Simulation summary

KHf20Ta6C24Se4 (space group Pm)
functional: r2SCAN
formation energy per atom: -1.05 eV per atom

Pd8AgSr7F48 (space group P-1)
functional: r2SCAN
formation energy per atom: -2.41 eV per atom

CoSr2Sb2 (space group I-42d)
functional: r2SCAN+rVV10
formation energy per atom: -0.76 eV per atom

In2Nb6P3S6 (space group P-62m)
functional: r2SCAN
formation energy per atom: -1.09 eV per atom